Cu$_{3}$Mn$_{2}$F$_{12}$·12H$_{2}$O [P-1], (101) surface, 4 H termination above 2 F and, on the other side, FH$_{2}$O termination above O / r²SCAN+U / γ$_{avg}$: 0.39 J/m2 / depth of empty surface states below the conduction band minimum: 0.80 eV / mean surface stress (f$_{xx}$ + f$_{yy}$)/2 (tension positive): 0.6 N/m
inverse Heusler Fe$_{2}$CoGe, (111) surface, half a layer of Fe termination above Ge and, on the other side, half a layer of Fe termination above Fe and Co / r2SCAN / γ$_{avg}$: 2.04 J/m2 / mean surface stress (f$_{xx}$ + f$_{yy}$)/2 (tension positive): 2.0 N/m
AuTe₂F [Cm, monoclinic], (100) face, top layer F, then Te and, on the other side, top layer Te, then Au / r²SCAN+rVV10 / γ$_{avg}$: 0.29 J/m2 / cleavage energy E$_{cl}$: 35.9 meV Å⁻² / mean surface stress (f$_{xx}$ + f$_{yy}$)/2 (tension positive): 0.1 N/m
Sc$_{4}$Ni$_{3}$Zn [P4/mmm], (100) surface, Sc$_{2}$Ni$_{2}$ termination above Sc$_{2}$NiZn and, on the other side, Sc$_{2}$NiZn termination above Sc$_{2}$Ni$_{2}$ / r2SCAN / γ$_{avg}$: 1.39 J/m2 / mean surface stress (f$_{xx}$ + f$_{yy}$)/2 (tension positive): 1.5 N/m
Ti$_{3}$Ni$_{4}$P$_{4}$ [Pm], (10-1) surface, half a layer of P termination above Ti and, on the other side, half a layer of P termination above TiP / r2SCAN / γ$_{avg}$: 2.06 J/m2 / mean surface stress (f$_{xx}$ + f$_{yy}$)/2 (tension positive): 1.1 N/m
ErNiSi$_{3}$ [Cmmm], (001) surface, NiSi$_{2}$ termination above ErSi and, on the other side, ErSi termination above NiSi$_{2}$ / r2SCAN / γ$_{avg}$: 1.83 J/m2 / mean surface stress (f$_{xx}$ + f$_{yy}$)/2 (tension positive): 1.4 N/m
BiInTe$_{2}$ [R3m], (0001) surface, half a layer of In termination above Te / r²SCAN+rVV10 / γ$_{avg}$: 0.29 J/m2 / mean surface stress (f$_{xx}$ + f$_{yy}$)/2 (tension positive): 0.1 N/m
UMn$_{2}$Si$_{2}$ [I4/mmm], (101) surface, Mn termination above Si and, on the other side, U termination above Mn / r2SCAN / γ$_{avg}$: 2.04 J/m2 / mean surface stress (f$_{xx}$ + f$_{yy}$)/2 (tension positive): -0.1 N/m
Ca$_{2}$RhCuGa [Imm2], (110) surface, Ga termination above Ca and, on the other side, Ca termination above RhCu / r2SCAN / γ$_{avg}$: 1.10 J/m2 / mean surface stress (f$_{xx}$ + f$_{yy}$)/2 (tension positive): 1.4 N/m
Mn$_{3}$Nb(PO$_{4}$)$_{4}$ [P1], (101) surface, 2 O termination above O and, on the other side, O termination above O and O / r²SCAN+U / γ$_{avg}$: 0.60 J/m2 / mean surface stress (f$_{xx}$ + f$_{yy}$)/2 (tension positive): -0.4 N/m
Hf3TiO8 [I-42m], (112) surface, ending in 2 O over O and, on the other side, ending in O over O and 2 O / r2SCAN / γ$_{avg}$: 1.43 J/m2 / energy of occupied surface states above the valence band maximum: 0.52 eV / depth of empty surface states below the conduction band minimum: 0.20 eV / mean surface stress (f$_{xx}$ + f$_{yy}$)/2 (tension positive): 4.3 N/m
DyCr$_{6}$Ge$_{6}$ [Amm2], (010) surface, 2 Ge termination above 2 Cr and, on the other side, DyCr$_{2}$Ge$_{2}$ termination above 2 Ge / r2SCAN / γ$_{avg}$: 1.27 J/m2 / mean surface stress (f$_{xx}$ + f$_{yy}$)/2 (tension positive): 0.4 N/m
ordered Ti$_{2}$In$_{0.5}$Ga$_{0.5}$N [P-6m2], (0001) surface, Ti termination above N, Ti and Ga and, on the other side, In termination above Ti / r2SCAN / γ$_{avg}$: 1.93 J/m2 / mean surface stress (f$_{xx}$ + f$_{yy}$)/2 (tension positive): 2.4 N/m
Ca$_{3}$SiO [Pnma], (010) surface, half a layer of Ca termination above O and, on the other side, half a layer of Ca termination above CaSi / r2SCAN (remark: The ionisation energy lies outside the usual range, so it may be wrong) / γ$_{avg}$: 1.14 J/m2 / depth of empty surface states below the conduction band minimum: 0.21 eV / mean surface stress (f$_{xx}$ + f$_{yy}$)/2 (tension positive): 0.3 N/m
CrCoP [Pnma], (100) surface, half a layer of Cr termination above Co and, on the other side, half a layer of Cr termination above Cr, Co and P / r2SCAN / γ$_{avg}$: 2.01 J/m2 / mean surface stress (f$_{xx}$ + f$_{yy}$)/2 (tension positive): 0.2 N/m
Cu2ZnGaTe4 [I-42m], (110) surface, ending in ZnGaTe2 over Cu2Te2 and, on the other side, ending in Cu2Te2 over ZnGaTe2 / r²SCAN+rVV10 / γ$_{avg}$: 0.53 J/m2 / mean surface stress (f$_{xx}$ + f$_{yy}$)/2 (tension positive): 0.4 N/m
La$_{6}$Mg$_{23}$Sb [Fm-3m], (111) surface, 3 Mg termination above Mg and, on the other side, 3 La termination above 3 Mg / r2SCAN / γ$_{avg}$: 0.89 J/m2 / mean surface stress (f$_{xx}$ + f$_{yy}$)/2 (tension positive): 0.4 N/m
ZrMn$_{6}$Sn$_{6}$ [P6/mmm], (10-10) surface, 2 Sn termination above 4 Mn and, on the other side, ZrMn$_{2}$Sn$_{2}$ termination above 2 Sn / r2SCAN / γ$_{avg}$: 1.00 J/m2 / mean surface stress (f$_{xx}$ + f$_{yy}$)/2 (tension positive): 0.9 N/m
La$_{2}$PdCu [Amm2], (011) surface, La termination above Pd and, on the other side, La termination above Cu / r2SCAN / γ$_{avg}$: 1.05 J/m2 / mean surface stress (f$_{xx}$ + f$_{yy}$)/2 (tension positive): 1.4 N/m
BeGeSb2 [I-42d], (101) surface, ending in Sb over Be and, on the other side, ending in Be over Sb / r²SCAN+rVV10 / γ$_{avg}$: 0.99 J/m2 / mean surface stress (f$_{xx}$ + f$_{yy}$)/2 (tension positive): 1.2 N/m
ZrTa4Nb5 [P4/mmm], (001) surface, ending in Zr over Nb and, on the other side, ending in Nb over Ta / r2SCAN / γ$_{avg}$: 1.72 J/m2 / mean surface stress (f$_{xx}$ + f$_{yy}$)/2 (tension positive): 1.9 N/m
stannite CuZn$_{2}$GaS$_{4}$, (110) surface, CuGaS$_{2}$ termination above Zn$_{2}$S$_{2}$ and, on the other side, Zn$_{2}$S$_{2}$ termination above CuGaS$_{2}$ / r2SCAN / γ$_{avg}$: 0.56 J/m2 / mean surface stress (f$_{xx}$ + f$_{yy}$)/2 (tension positive): 0.3 N/m
LaScGe [I4/mmm], (101) surface, Sc termination above La and, on the other side, La termination above Ge / r2SCAN / γ$_{avg}$: 1.26 J/m2 / mean surface stress (f$_{xx}$ + f$_{yy}$)/2 (tension positive): 1.3 N/m
α-BaZn2As2 [Pnma], (101) surface, ending in As over Zn / r2SCAN / γ$_{avg}$: 0.72 J/m2 / mean surface stress (f$_{xx}$ + f$_{yy}$)/2 (tension positive): 0.3 N/m
antiperovskite Mn3RhN [Pm-3m], (100) surface, ending in Mn2N over MnRh and, on the other side, ending in MnRh over Mn2N / r2SCAN / γ$_{avg}$: 1.59 J/m2 / mean surface stress (f$_{xx}$ + f$_{yy}$)/2 (tension positive): 2.5 N/m
Ba2Zn2Bi2O [P63/mmc], (0001) surface, ending in BaO over Zn and, on the other side, ending in Zn over Bi / r²SCAN+rVV10 / γ$_{avg}$: 0.68 J/m2 / mean surface stress (f$_{xx}$ + f$_{yy}$)/2 (tension positive): 1.0 N/m
SrMg9Al2 [I41/amd], (100) surface, ending in SrMgAl over 2 Mg and, on the other side, ending in 2 Mg over 2 Mg and Al / r2SCAN / γ$_{avg}$: 0.74 J/m2 / mean surface stress (f$_{xx}$ + f$_{yy}$)/2 (tension positive): 0.8 N/m
tripotassium hydrogen diselenate [C2/c], (001) surface, half a layer of K termination above K and 2 O / r2SCAN / γ$_{avg}$: 0.28 J/m2 / energy of occupied surface states above the valence band maximum: 0.48 eV / mean surface stress (f$_{xx}$ + f$_{yy}$)/2 (tension positive): 0.1 N/m
Y$_{9}$In$_{3}$N$_{2}$ [P-3m1], (10-11) surface, Y$_{3}$In$_{3}$ termination above Y$_{6}$N$_{2}$ and, on the other side, Y$_{6}$N$_{2}$ termination above Y$_{3}$In$_{3}$ / r2SCAN / γ$_{avg}$: 1.07 J/m2 / mean surface stress (f$_{xx}$ + f$_{yy}$)/2 (tension positive): 1.6 N/m
Cu7Ag [Cmmm], (110) surface, ending in Ag over Cu and, on the other side, ending in Cu over Cu, Cu and Cu / r2SCAN / γ$_{avg}$: 1.59 J/m2 / mean surface stress (f$_{xx}$ + f$_{yy}$)/2 (tension positive): 1.6 N/m
CaNi$_{4}$B [P6/mmm], (10-10) surface, NiB termination above 4 Ni and, on the other side, Ca$_{2}$Ni$_{2}$ termination above NiB / r2SCAN / γ$_{avg}$: 1.92 J/m2 / mean surface stress (f$_{xx}$ + f$_{yy}$)/2 (tension positive): 1.3 N/m
Ba$_{5}$Mg$_{18}$Si$_{13}$ [P-62m], (21-30) surface, BaMg termination above MgSi and, on the other side, BaSi termination above BaMg / r2SCAN / γ$_{avg}$: 0.88 J/m2 / mean surface stress (f$_{xx}$ + f$_{yy}$)/2 (tension positive): 0.6 N/m